Simulation summary

Formula & Theory & Remark & Electronic dielectric constant & Static dielectric constant \\
\hline
a-Si$_{0.81}$Al$_{0.12}$Zr$_{0.07}$O$_{0.5}$N$_{0.96}$ & r2SCAN+rVV10 & a learned potential made the glass & 3.75 & 9.05 \\
a-Te$_{45}$Sb$_{28}$Ge$_{21}$Si$_{6}$ & r2SCAN+rVV10 & a learned potential made the glass & 18.9 & 30.9 \\
a-SnO$_{2}$-In$_{2}$O$_{3}$-GeO$_{2}$-Al$_{2}$O$_{3}$ (molar ratio 54.8:14.3:26.2:4.8) & r2SCAN+rVV10 & a learned potential made the glass & 3.94 & 13.0 \\
a-HfO$_{2}$-BaO (molar ratio 57:43) & r2SCAN+rVV10 & a learned potential made the glass & 3.70 & 16.7 \\